Calculated properties

crystal & case & functional & remark & result \\
\hline
(11$\bar{2}$0) facet of α-AlF$_3$ & ligand transfer F* + HI → I* + HF, which hands I to a top Al atom (originally bonded to 5 F), 1.39 nm² cell & RPBE//r²SCAN+rVV10 & r2SCAN+rVV10 missed its lab check on barriers; a more strongly bound state lies off this path & overall barrier (largest rise from any state to a later one, desorption included) 0.61 eV \\
gaseous SnMe(OMe)2 & name: dimethoxo(methyl)tin & binary-encounter-Bethe (BEB) theory on G0W0 levels//ωB97X-D3(BJ) & not checked against measurements & electron-impact ionization rate coefficient (Maxwellian electrons, kT = 2 eV) 5.1e-16 m³/s; electron-impact ionization rate coefficient (Maxwellian electrons, kT = 3 eV) 3.8e-15 m³/s; electron-impact ionization rate coefficient (Maxwellian electrons, kT = 5 eV) 2.4e-14 m³/s; electron-impact ionization rate coefficient (Maxwellian electrons, kT = 10 eV) 1.2e-13 m³/s \\